First-principles data

| compound | system | functional | remark | result |
|---|---|---|---|---|
| bilayer of PtSSe (S-Pt-Se from the bottom) in AbC CbA stacking | stacking order: bottom → top, anions: uppercase | HSE06-D3(BJ) on r2SCAN+rVV10 geometries | not checked against measurements; sensitive to the layer spacing, which this method didn't relax | relative stacking energy (AbC AcB set to zero) 182.47 meV per unit cell |
| the gas-phase ligand exchange Ta(CH3)3Cl2 + SiH3N(CH3)2 → Ta(N(CH3)2)(CH3)2Cl2 + SiH3CH3 | - | ωB97X-D3(BJ) | - | Ta–C interatomic distance for the bond that reacts in the first reactant 2.14 Å; first-reactant Mayer bond order for the Ta–C bond that undergoes reaction 1.10; Hirshfeld charge q_Ta in reactant 1 0.68 e; separation between the Si and N atoms of the second reactant's reacting bond 1.72 Å; MBO(Si–N) for the reacting bond in the second reactant 1.11; charge on the silicon centre in the second reactant by Hirshfeld partitioning 0.34 e |